## beta-gallium oxide, H_{i}-C_{O} associate, charge 0, spin 1/2, on the O site with 3 Ga at a mean 1.91 Å, about Cs symmetry, nucleus: O with 3 Ga at 1.83 to 1.97 Å, 3.03 Å from the atom with the most spin, mean of 2 alike
r2SCAN on HSE06 geometries results
remark: this charge is never the stable one
¹⁷O quadrupole coupling constant: 5.37 MHz
Voronoi spin population of the atom: 0.047 electrons